Calculated properties

1. the reaction CH2C(CH2)N* → CH2CN* + CH2* on Si-terminated NiSi2(111): optB88-vdW//rev-vdW-DF2 (remark: not checked against measurements) reaction energy at infinite separation of the adsorbed species 1.20 eV